DFT results

At the HISS level, P_C (next to 3 Ta and 3 Ti) in TaTi2C3 (space group P-3m1, No. 164) (1 in 12) shows a N(E) within ~0.4 eV of EF of 0.182 states/eV per atom. According to HSE06, P_N in WC-type TaN (1 in 18) has a N(E) within ~0.4 eV of EF of 0.030 states/eV per atom. At the MVS level, neutral Zr_S (5-fold site) in Sc6ZrS8 (space group Fm-3m, No. 225) (30-atom cell) shows a N(E) within ~0.4 eV of EF of 0.486 states/eV per atom. At the HISS level, neutral v_Cu (site 3 of 3) in TiCu7Al5 (space group C2, No. 5) (26-atom cell) shows a N(E) within ~0.4 eV of EF of 0.262 states/eV per atom. According to r²SCAN+rVV10+SOC, neutral C_i in ScRh4Ga3 (space group Pmmm, No. 47) (32-atom cell) has a N(E) within ~0.4 eV of EF of 0.315 states/eV per atom. At the PBEsol level, neutral Al_Ag in Au4AgZn2Al (space group R-3m, No. 166) (32-atom cell) shows a N(E) within ~0.4 eV of EF of 0.259 states/eV per atom. At the HSE06 level, Sc4Ru3Co (space group I4/mmm, No. 139) shows a N(E) within ~0.4 eV of EF of 0.480 states/eV per atom. According to PBEsol, Hf_Cu in Cu2Al3 (space group P-3m1, No. 164) (1 in 12) has a N(E) within ~0.4 eV of EF of 0.296 states/eV per atom. At the revTPSS level, Cu_Al (site 2 of 5) in CoAl7 (space group P2/m, No. 10) (1 in 28) shows a N(E) within ~0.4 eV of EF of 0.451 states/eV per atom. At the PBEsol level, HfZr2PtAu2Al3 (space group Amm2, No. 38) shows a N(E) within ~0.4 eV of EF of 0.426 states/eV per atom, an isotropic shear modulus μ (Hill approximation) of 74.28 GPa, a modulus of elasticity (Hill average) of 192.2 GPa and a ν (Hill average) of 0.294. At the BEEF-vdW level, Cd_Zn in Mn3ZnC (space group Pm-3m, No. 221) (1 in 7) shows a N(E) within ~0.4 eV of EF of 0.826 states/eV per atom, a DOS spin polarization near EF of -27.02 %, a total spin moment per cell of 51.97 μB and a largest local magnetic moment (spin contribution) of 2.637 μB. According to MS1, Ta3W4Mo (space group P4/mmm, No. 123) has a N(E) within ~0.4 eV of EF of 0.525 states/eV per atom. At the r²SCAN+SOC level, Ir3Rh15Al16Ga2 (space group C2/m, No. 12) (close pair) shows a N(E) within ~0.4 eV of EF of 0.331 states/eV per atom. At the OFR2 level, a neutral H interstitial in Sc5Sn3 (space group P63/mcm) (32-atom cell) shows a N(E) within ~0.4 eV of EF of 0.690 states/eV per atom. At the r2SCAN level, Hf3Ge2 (space group P4/mbm) shows a N(E) within ~0.4 eV of EF of 0.603 states/eV per atom. At the PBEsol level, As substituting for P in LaPd5P (space group P4/mmm) (1 in 4) shows a N(E) within ~0.4 eV of EF of 0.367 states/eV per atom.